Compound	Space group	Method	Remark	Mixing energy relative to Ba$_2$Bi$_2$O$_2$Te$_3$ and Ba$_2$Sb$_2$O$_2$Te$_3$ in the C2/m structure [meV per atom]
BiBa$_2$SbO$_2$Te$_3$	Cm	hybrid DFT (HSE06)	doubtful: it includes the strain energy of another functional's geometry	-0.389